First-principles data

| Crystal | Case | Theory | Remark | Infrared band strength per cell for out-of-plane polarisation [km/mol] |
|---|---|---|---|---|
| (101)-oriented alpha-cristobalite SiO2 with 4.9 Q3 Si-OH surface sites per nm² | band of the Si-O stretch of O bonded to La and Si (mixed with the antisymmetric Si-O stretch of O bonded to La and two Si; one mode per cell) at the reacting site before the step La-O-H* + Hf(NMe2)4 → La-O-Hf(NMe2)3* + HNMe2 (earlier: LaCp3 binds at O-H and loses Cp as CpH, then H2O replaces the grafted group's Cp with OH, releasing CpH (twice)), simulation cell of 1.6 nm² | r²SCAN+rVV10 | not checked against measurements; other bonds also changed, which the equation doesn't show | 110 |